Crystal  Case  Functional  Remark  Result
SiH3Cl* → SiH3* + Cl* elementary reaction on Si-terminated NbSi2 ((10-12) facet) with an Cl precoverage of 9.1 per nm²  1.53 nm² surface supercell  harmonic transition-state theory on rev-vdW-DF2  this method missed its lab check on clean surfaces' barriers; the layer has a lower arrangement that the search missed; the barrier may be too high, as the path starts above the reactants' lowest state; the surface itself rearranges; counts from the reactant's rearranged layer; the top may be too high, as its layer is in a higher form than the reactant's; the search may have missed a lower arrangement of the layer; may include a further rebuilding of the surface  log10 of the reactive uptake coefficient at 300 °C, excluding site blocking by the layer -23.5
reaction 1/2 [CoCl2]2(g) + 5/6 Si3H8(g) → CoSi2(s) + 1/2 SiCl4(g) + 10/3 H2(g)  -  rev-vdW-DF2  this method missed its lab check, putting depositions too far uphill  reaction energy without zero-point or thermal corrections -4.23 eV; reaction free energy at 200 °C with each gas at 1 bar -5.20 eV; reaction free energy at 300 °C with each gas at 1 bar -5.38 eV; reaction free energy at 400 °C with each gas at 1 bar -5.55 eV
the reaction Al(C2H5)F2* → AlF2* + C2H5* on Al-terminated Ni2Al3(10-11)  -  rev-vdW-DF2  -  Al-C separation at the saddle point for the dissociating bond 2.52 Å; transition-state imaginary-mode wavenumber with immobile slab atoms, sign dropped 32 1/cm; q_Bader(ads) at the TS -1.45 e; ZPVE correction to the forward barrier height -0.03 eV
elementary step CH3N* → CH3* + N* on the Al/Cu-terminated θ-CuAl2(101) surface  -  RPBE//rev-vdW-DF2  not checked against measurements; the surface itself rearranges  reaction energy at infinite separation of the adsorbed species -0.17 eV
amorphous In-Ga-Zn-O (In:Ga:Zn = 1:4:1)  O atom (bonded to 1 In and 2 Ga at 1.82 to 2.18 Å), non-defective cell, melt-quench realization 8  r²SCAN with semicore states  such values missed their lab check; a learned potential made the glass  ¹⁷O quadrupole coupling C_Q (eQV_zz/h) 5.22 MHz
glassy In2O3  one He atom  transition-state theory on r²SCAN+rVV10  not checked against measurements; a learned potential made the glass; uncertain by an order of magnitude or more; a real film may be far more permeable; in some cells a lower path may be missing  log10 permeability in mol/(m s Pa) at 25 °C (dilute-gas limit, median of 5 cells) -44.9; log10 permeability in mol/(m s Pa) at 200 °C (dilute-gas limit, median of 5 cells) -33.3; log10 permeability in mol/(m s Pa) at 400 °C (dilute-gas limit, median of 5 cells) -27.5
C2H6(ads) on clean Al(111)  molecular adsorbate, areal density 0.91 nm⁻²  r²SCAN+rVV10  -  work function shift upon adsorption -0.08 eV
thermal ALD of Al3Sc on Al/Sc-terminated Al3Sc(111) from Sc(Me-amd)Cp2, then Al(CH3)3, then H2  doses: 10 Pa for 2 s then 100 Pa for 10 s then 100 Pa for 10 s, with 5 s purges, Me-amd: N,N'-dimethylacetamidinate  a mean-field microkinetic model on rev-vdW-DF2 (worse than guessing on published processes)  this model missed its lab check; the model has no sink for the precursor's carbon, so any that stays limits growth; saturation is unsure, as dense layers rebuild the surface; no growth of Al3Sc, with solid AlN favoured; that may be false, as this functional puts deposition too far uphill; not yet steady  net GPC (Al, 300 °C) 0.13 atoms/nm²; net GPC (Sc, 300 °C) 0.022 atoms/nm²
amorphous In-Ga oxide (In:Ga = 1:2)  Ga atom (with a share of the trapped electrons; neighbours O at 1.87, 1.95 and 1.97 Å; nearest metal Ga at 2.42 Å; 1.6 Å from the defect) at an O vacancy (charge 0; the missing O was bonded to 3 Ga; nearest metals Ga at 1.4 Å, Ga at 1.6 Å, Ga at 2.3 Å, In at 3.2 Å and In at 3.7 Å)  r²SCAN ΔSCF  not checked against measurements; a learned potential made the glass; includes a lasting rearrangement of the glass  Ga 2p core-level binding energy shift relative to the Ga average in the defect-free film -0.20 eV
oxygen vacancy near the a-SiO2/a-InGaZnO4 interface (model 2)  a-InGaZnO4 side of interface 1, d = 0.5 Å  HISS  one site in one model; one charge is only metastable; includes a wider rearrangement of the stack; the carrier is trapped on other atoms nearby; the same calculation in HSE06 missed its lab check  ε(0/-1) − E_VBM, a-InGaZnO4 5.07 eV
α-AlF3(11-20)  reaction Al* + 3 F* + HCOOH(g) → Al vacancy + AlF2(HCOO)(g) + HF(g) at a top Al atom (originally bonded to 5 F), 1.39 nm² cell  r²SCAN+rVV10  this method missed its lab check on which materials etch  ΔE_rxn per atom removed (overall reaction) 3.92 eV
SnSSe (Se-Sn-S from the bottom) on ZrSe2 bilayer with the ZrSe2 layer on AbC and the SnSSe layer on BcA sites  stacking order: bottom → top, anions: uppercase, in-plane lattices: strained to match  HSE06-D3(BJ) on r²SCAN+rVV10 geometries  not checked against measurements  ΔV (top vacuum − bottom vacuum) -371.7 mV
Si-Cl hydrolysis of Si(SiH3)3-Cl by H2O (halogen-etched Si cluster model, aqueous)  in neat water with 4 additional explicit waters, associative route  LC-ωPBE-D3(BJ)/SMD//B3LYP-D4  this method missed its lab check  complexation free energy at 25 °C (reactant complex minus separated reactants) 27.2 kJ/mol; ΔG_TS1 relative to the sum of the isolated reactants (Si–O bond making, T = 25 °C) 31.6 kJ/mol; free energy ΔG of the reaction intermediate referenced to infinitely separated reactants (adduct, 25 °C) 26.1 kJ/mol; free energy of the second transition state (Si–Cl bond breaking and hydrogen transfer) with respect to the isolated reactants at 25 °C 24.3 kJ/mol; free energy of the product complex with respect to the isolated reactants at 25 °C 10.6 kJ/mol
the reaction chd* → cyclo[CH2CHCHCHCHCH]* + H* on Ru(0001) precovered with 1.3 dmbd per nm²  1.59 nm² cell, chd: 1,3-cyclohexadiene, dmbd: 2,3-dimethylbutadiene  RPBE//rev-vdW-DF2  any barrier to entering the layer is left out  TS energy vs. gas-phase reactant -0.20 eV
amorphous Ga-Zn-O with Ga:Zn = 1:5  O atom (bonded to 4 Zn at 1.83 to 2.02 Å), non-defective cell, melt-quench realization 7  LAK on r²SCAN geometries  such values missed their lab check; a learned potential made the glass; the sign means little, as η is near 1  ¹⁷O quadrupole coupling C_Q (eQV_zz/h) 1.66 MHz
bare ZnS(110) (zinc-blende phase)  etch step SF4(g) → F (on 1 Zn) + SF3 (on 1 S and 1 Zn) (SF4 breaking its S-F bond), surface unit cell of 1.22 nm²  r²SCAN+rVV10  not checked against measurements  barrier height measured from the adsorbed state 1.23 eV; energy of the transition state relative to the isolated reactants 0.53 eV; transition-state energy relative to the final state, ETS − EFS 0.66 eV; Ea,overall (largest rise from any state to a later one) 1.23 eV